Simulation summary

Q: What does PBE+D4 give for In<sub>3</sub>SrNaP<sub>4</sub> [No. 215]?
A: The hole mass (harmonic mean over directions) is 0.175 m_e, the shear modulus (Hill average) is 11.66 GPa, the Young's modulus (Hill average) is 32.33 GPa, the elastic constant C11 is 68.90 GPa and the elastic constant C12 is 36.63 GPa.